[harmonic transition-state theory on rev-vdW-DF2] bond scission in CH3OH* to give CH3* and OH* on Mo(110) with a pre-existing CO adlayer of density 7.1 nm⁻², 1.12 nm² of surface per periodic cell (remark: this method missed its lab check on clean surfaces' barriers; a lower path, on which other bonds change too, may exist): log10 of the forward rate constant in s⁻¹ (200 °C) = 1.6, log10 of the forward rate constant in s⁻¹ (300 °C) = 3.8, log10 of the forward rate constant in s⁻¹ (400 °C) = 5.3, log10 of the backward rate constant in s⁻¹ (300 °C, per site at unit coverages) = -8.8
[harmonic transition-state theory on optB88-vdW//rev-vdW-DF2] SiH2I2(ads) → SiH2I(ads) + I(ads) on MoSi2(112) (tetragonal, Si termination, F precoverage 14.5 nm⁻²), 1.24 nm² of surface per periodic cell (remark: the same calculation in rev-vdW-DF2 missed its lab check on clean surfaces' barriers; the surface itself rearranges; an adsorbed state may be short-lived; the layer has a lower arrangement that the search missed; the layer rearranges into a higher form than its reference, and a lower one may exist; may include a further rebuilding of the surface; only an estimate, as no saddle converged): log10 of the forward rate constant in s⁻¹ (200 °C) = -36.7, log10 of the forward rate constant in s⁻¹ (300 °C) = -28.2, log10 of the forward rate constant in s⁻¹ (400 °C) = -22.2